Within WC, trigonal Ti₄Ga₂GeC (P3̄m1) (remark: doubtful: it includes the strain energy of another functional's geometry) is found to have a ΔEf of -0.6 eV/atom.
Within r²SCAN, tetragonal Zr₂CoPtCu₂In₂ (P4̄m2) is found to have a ρ of 9.845 g/cm3, a mean distance to the closest neighbouring atom of 2.770 Å, a unit cell dimension a of 4.553 Å, a unit cell dimension c of 6.455 Å and a mean distance between the indium site and the 14 closest atoms of 2.976 Å.
trigonal In₅AlP₄As₂ (P3m1) (biaxial ε∥ = +2%, (112̄0) plane) was studied in HSE, where its calculated E_gap equals 0.7 eV.
TlGeP (P3m1) was studied in GGA-PBEsol, where its ΔEf equals 0.2 eV/atom.
trigonal CuZnS₂ (P3m1) was studied in SevenNet-l3i5 (machine-learned potential), where its lowest zone-center optical phonon frequency (negative if imaginary) equals 64.25 1/cm.
cubic TlVBr₆ (F4̄3m) was studied in r²SCAN, where its CBM effective mass equals 1.29 m0.
LiBa2RuO6 (Fm-3m) was studied in GGA-PBEsol, where its ΔEf equals -2.0 eV/atom.
Mg2SnSiAs4 (I-4) was studied in GGA-PBEsol, where its orientationally averaged effective hole mass (harmonic average) equals 0.236 m0 and its median optical transition energy equals 3.527 eV.
Within GW (G0W0@PBEsol), cubic indium monosulfide (Pm3̄m) is found to have a DOS near EF (about ±0.2 eV) of 0.244 states/eV per atom and an average Fermi velocity of 10.91 10⁵ m/s.
Within r²SCAN, tetragonal CuFe₆Ni₇ (P4/mmm) (at a pressure of 1.5 GPa) is found to have a DOS near EF (about ±0.4 eV) of 0.649 states/eV per atom, a spin polarization near the Fermi level of -57.77 % and a highest spin magnetic moment among all atomic sites of 2.924 μ_B.
tetragonal NpCuSbO (P4/nmm) was studied in MACE-MPA-0 (machine-learned potential), where its ΔEf equals -1.4 eV/atom.
Within GGA-PBEsol, Hf3MoC2N2 (R-3m) is found to have a V/N of 11 Å3/atom.